a-SiO<sub>2</sub> with 4.1 Si-CH<sub>3</sub> groups/nm², etch step (*O)3Si(CH3) + HF(g) + H2O(g) → (*O)2SiF(CH3) + *OH + H2O(g) (HF breaking the Si-O back bond, with H2O as the proton's relay), Si site with initial Si-O bond lengths of 1.61, 1.64 and 1.66 Å and Si-C of 1.84 Å, cleavage of the 1.66 Å bond, 1.45 nm² surface cell; rev-vdW-DF2//r2SCAN+rVV10 (remark: not checked against measurements; a better way to the gas may need less; may include the release of crowding strain; one patch of a glass that a learned potential made; one site of one small amorphous model); energy required to desorb the volatile reaction product 0.66 eV
amorphous InGaZnO4 of low density (5.24 g/cm³), Ga atom (bonded to 4 O; 3.46 Å from the defect) at an O vacancy holding two H (charge +2; as one H on metal and a hydroxyl; the missing O was bonded to 2 In and 2 Zn; nearest metals Zn at 1.9 Å, Zn at 2.0 Å, In at 2.3 Å, In at 2.7 Å and Ga at 3.5 Å); r²SCAN (remark: not checked against measurements; a learned potential made the glass; without the cell's charged background, about 0.2 eV higher per unit of positive charge; with the core hole its sign may differ); initial-state Ga 1s core-level shift (CLS) from the mean Ga binding energy in the defect-free film 0.15 eV; initial-state Ga 1s core-level shift (CLS) from the same atom's binding energy in the pristine structure -0.20 eV
F/O/Ru(0001) coadsorption system (4.0 F/nm² added to 1/4 ML of hcp-site O in a 2×2 pattern), removal of one surface atom as RuO2F2(g), in-plane supercell area: 1.01 nm2; rev-vdW-DF2//r2SCAN+rVV10 (remark: not checked against measurements; an upper bound); ΔE<sub>rem</sub> (minimum over sites found, any ligands supplied by the surface) 8.04 eV
MoO2Cl2 adsorbed on Mo(110) precovered with 6.2 O per nm², 1.12 nm² cell; rev-vdW-DF2 (remark: the layer rearranges into a higher form than its reference, and a lower one may exist; an adsorbed state may be short-lived; it may split as it lands); shortest molybdenum-molybdenum bond from adsorbate to surface 2.31 Å; smallest bond length between Cl of the adsorbate and Mo of the surface 2.57 Å; smallest bond length between O of the adsorbate and Mo of the surface 2.09 Å; length of the longest Mo-Cl bond within the adsorbed species 2.55 Å; length of the longest Mo-O bond within the adsorbed species 2.11 Å
amorphous HfO<sub>2</sub> surface with OH at an areal density of 6.7 nm⁻², Zr atom (bonded to 3 N and 5 C, and to O of the surface) of intact adsorbed ZrCp(NMe2)3, θ = 0.84 nm⁻²; r2SCAN on r2SCAN+rVV10 geometries (remark: one small patch, and a learned potential made the glass; a bond of the surface opens); ground-state Bader charge of Zr 2.36 e; final-state Bader charge of Zr, including the core-hole charge 2.24 e; increase in the adsorbate's Bader electron population with the core hole (an overestimate of the charge transfer) 0.17
N<sub>2</sub>O/β-Si<sub>3</sub>N<sub>4</sub>(0001) with 6.0 OH and 6.0 NH per nm², adsorbed without dissociation, 0.67/nm²; r2SCAN+rVV10 (remark: not checked against measurements; the surface is metastable, as it has a lower form); binding energy to the surface (negative if bound) -0.28 eV
H/Si(110) (1 H on each first-layer Si), reaction Si-H* + SiH3Cl → Si-SiH3* + HCl, 1.25 nm² periodic slab model; ωB97M-V//r2SCAN+rVV10 (remark: r2SCAN+rVV10 missed its lab check on barriers); activation barrier relative to the adsorbed state 2.54 eV; energy of the transition state with respect to the separated reactants 2.27 eV
Pb_B in free-standing monolayer h-BN; dielectric-dependent range-separated hybrid r2SCAN; equilibrium charge state at midgap -1 e; stable charge state, max. 1 e; lower end of the range of stable charges -1 e
elementary step CH<sub>3</sub>CH<sub>2</sub>I* + * → C<sub>2</sub>H<sub>5</sub>* + I* on Ir(111); harmonic transition-state theory on rev-vdW-DF2 (remark: this method missed its lab check on barriers; further bonds break past the saddle); log10(k<sub>1</sub>/s⁻¹), forward step, T = 200 °C 11.5; log10(k<sub>1</sub>/s⁻¹), forward step, T = 300 °C 11.7; log10(k<sub>1</sub>/s⁻¹), forward step, T = 400 °C 11.9; base-10 logarithm of the per-site reverse rate constant in s⁻¹ at 300 °C and unit coverages 0.8; log10 of the reactive sticking coefficient at 300 °C 0.0